Computed values

- orthorhombic VNBr (Cmmm, No. 65): PBE E_f -0.38 eV/atom
- monoclinic Ga7As3Sb4 (Cm, No. 8): r²SCAN E_f -0.30 eV/atom
- MoCrSi2 (P21), -0.8% biaxial strain in the (001) plane: PBEsol (remark: doubtful) largest atomic spin magnetic moment 0.201 μ_B
- orthorhombic FeTeS (Pmn21, No. 31), +4.5% shear strain between [001] and [100]: PBEsol E_strained − E_unstrained 7.476 meV/atom, shearing stress 3.207 GPa
- cubic IrCuAl (F-43m, No. 216): MS2 atomic volume 14.8 Å³/atom
- trigonal HgMg2SeTe2 (P3m1, No. 156), +1.2% biaxial strain in the (0001) plane: PBEsol lowest optical phonon frequency at Γ (imaginary shown as negative) 23.79 cm⁻¹
- orthorhombic Lu2YN3 (Immm, No. 71): PBEsol lowest optical phonon frequency at Γ (imaginary shown as negative) 116.4 cm⁻¹
- CoVS2Br2, 2D sheet, +0.75% biaxial strain in its plane: RPBE magnetic moment 0.35 μ_B/atom